{"formula": "Mo2P3", "sg": "P63/mmc", "xc": "DFT-r2SCAN", "centre of the filled Mo d states [eV]": -3.58}